Calculated properties

crystal; space group; method; mean O–neighbor distance (4 nearest neighbors) [Å]; mean S–neighbor distance (4 nearest neighbors) [Å]
Ag2In2SO3; Pm; PBEsol; 2.204; 2.563